Computed values

Ru(0001) with no preadsorbed species, band of the Si-F stretch of F bonded to Si (mixed with the Si-F stretch of F bonded to Ru and Si; the lower in wavenumber of 2 such; one mode per cell) at the reacting site before the step F* + SiF3* → SiF4 (earlier: SiF4 dissociates at its bond to F), 1.0 nm² per periodic cell by r2SCAN+rVV10 (remark: such values missed their lab check in r2SCAN+rVV10) => band position (harmonic approximation) 762 cm⁻¹
β-silicon nitride, Mg_Si-Al_Si associate, charge 0, spin 1/2, about C1 symmetry, nucleus: Si with 4 N at 1.72 to 1.74 Å, 1.73 Å from the atom with the most spin, mean of 2 alike by DD-PBE0 on HSE06 geometries => Voronoi atomic spin population ρ -0.002 electrons
amorphous In-Ga-Zn oxide (In:Ga:Zn = 1:3:6), Zn atom (bonded to 4 O; 2.19 Å from the defect) at an O vacancy (charge +2; the missing O was bonded to 1 In and 3 Zn; nearest metals Zn at 2.2 Å, Zn at 2.2 Å, Zn at 2.3 Å, In at 2.4 Å and Zn at 3.0 Å) by r²SCAN (remark: such values missed their lab check; a learned potential made the glass; includes a lasting rearrangement of the glass) => QCC C_Q for Zn-67 20.6 MHz, asymmetry ηQ of the quadrupole coupling tensor 0.74
Si–O bond cleavage in the silicon oxynitride cluster model Si(NH₂)₂(OH)-OSiH₃ by H₂PO₄⁻ in aqueous solution, 3 extra explicit H2O, [etchant] = 1 M, associative pathway by LC-ωPBE-D3(BJ)/SMD//B3LYP-D4 (remark: this method missed its lab check; the change with temperature is unreliable; probably overstates the barrier, as another protonated group would leave first) => decadic logarithm of the Eyring–Polanyi rate per bond in s⁻¹ at 80 °C with etchant at 1 mol dm⁻³ 3.6, decadic logarithm of the Eyring–Polanyi rate per bond in s⁻¹ at 160 °C with etchant at 1 mol dm⁻³ 5.4